Computed values

At the r2SCAN+rVV10 level, a cubic Ge(110)/hexagonal InN(11-20) stack, coincidence cell 4 shows a work of separation of 1.63 J/m², a shortest distance across of 1.95 Å and an interface dipole of 0.0386 eV. According to r2SCAN+rVV10, a Pb(001) coating on HfC(001) has a work of separation of 0.930 J/m², a work of adhesion (at most twice the metal's surface energy) of 0.930 J/m², a contact angle of 5.52 degrees and a spacing of 2.76 Å. At the r2SCAN+rVV10 level, a cubic Mg2Si(111)/rhombohedral Sb2Te3(0001) stack shows a work of separation of 0.622 J/m², a shortest distance across of 2.92 Å and an interface dipole of -1.27 eV. At the r2SCAN+rVV10 level, a cubic Au(100)/monoclinic CuNbO3(111) stack, coincidence cell 3 (remark: this method failed a lab check: work of separation) shows a work of separation of 0.828 J/m². According to r2SCAN+rVV10, P63/mmc La(0001) on P2/c YTaO4(001) (remark: this method failed a lab check: work of separation) has a work of separation of 1.45 J/m². According to r2SCAN+rVV10, I-43m Li3NbO4(100) on F-43m InP(100), fit 2 has a work of separation of 0.601 J/m², a shortest distance across of 2.20 Å and an interface dipole of -1.00 eV. According to r2SCAN+rVV10, a tetragonal Sn(101)/cubic LuRh2(110) stack has a work of separation of 3.10 J/m², a shortest distance across of 2.63 Å and a contact potential of 0.0151 eV. According to r2SCAN+rVV10, a tetragonal FePt(101)/cubic Cu3Au(111) stack has a work of separation of 3.51 J/m², a shortest distance across of 2.64 Å and a contact potential of -0.213 eV. At the r2SCAN+rVV10 level, a cubic Rb2TeCl6(100)/cubic MgTe2(100) stack shows a work of separation of 0.268 J/m², a shortest distance across of 2.57 Å and an interface dipole of -1.64 eV. According to r2SCAN+rVV10, a cubic TiW(110) [bcc (110)]/cubic ZrW2(110) stack has a work of separation of 4.87 J/m², a shortest distance across of 2.66 Å and a contact potential of 0.607 eV. At the r2SCAN+rVV10 level, a monoclinic SnNb2O6(100)/hexagonal InGaO3(0001) stack shows a work of separation of 1.09 J/m², a shortest distance across of 1.84 Å and an interface dipole of -0.327 eV. According to r2SCAN+rVV10, an In(101) coating on B2O3(01−11) (remark: this method failed a lab check: a work of adhesion's change between two substrates) has a work of separation of 0.240 J/m², a work of adhesion (at most twice the metal's surface energy) of 0.243 J/m² and a contact angle of 122 degrees. According to r2SCAN+rVV10, P-3m1 La2O2S(0001) on P6322 BaAl2O4(0001) has a work of separation of 1.57 J/m², a shortest distance across of 1.79 Å and an interface dipole of -0.108 eV. According to r2SCAN+rVV10, P4132 Ta3Al2C(110) on Fm-3m Al(110) has a work of separation of 3.24 J/m², a shortest distance across of 2.62 Å and a contact potential of -0.116 eV. According to r2SCAN+rVV10, Ibam SiS2(010) on Pna21 BiInO3(100) has a work of separation of 0.273 J/m², a shortest distance across of 2.97 Å and an interface dipole of -0.338 eV. According to r2SCAN+rVV10, a cubic DyNiSb(100)/tetragonal BiOBr(001) stack has a work of separation of 0.668 J/m², a shortest distance across of 2.52 Å and an interface dipole of -0.883 eV. According to r2SCAN+rVV10, a cubic Ag(111)/trigonal BaMg2As2(0001) stack (remark: this method failed a lab check: work of separation) has a work of separation of 1.13 J/m². At the r2SCAN+rVV10 level, Fm-3m Pt(100) on Fm-3m BaS(100) (remark: this method failed a lab check: work of separation) shows a work of separation of 1.60 J/m². According to r2SCAN+rVV10, a cubic YSb(100)/hexagonal CdS(11-20) stack (remark: this method failed a lab check: work of separation) has a work of separation of 0.653 J/m². At the r2SCAN+rVV10 level, a cubic PbTe(100)/cubic BaSnO3(100) stack shows a work of separation of 0.747 J/m², a shortest distance across of 2.54 Å and an interface dipole of 0.208 eV. According to r2SCAN+rVV10, a rhombohedral Al2O3(01-12)/tetragonal CuInS2(101) stack has a work of separation of 0.668 J/m², a shortest distance across of 2.15 Å and an interface dipole of -1.02 eV. According to r2SCAN+rVV10, a cubic Cu(110)/rhombohedral LaAlO3(10-14) stack, coincidence cell 2 (remark: this method failed a lab check: work of separation) has a work of separation of 1.09 J/m². At the r2SCAN+rVV10 level, a cubic Li(110)/hexagonal Ti2AlN(10-10) stack, coincidence cell 2 shows a work of separation of 1.30 J/m², a shortest distance across of 2.10 Å and a contact potential of -0.882 eV. According to r2SCAN+rVV10, I41md NbP(101) on Fm-3m K2PtCl6(111) (remark: this method failed a lab check: work of separation) has a work of separation of 1.47 J/m².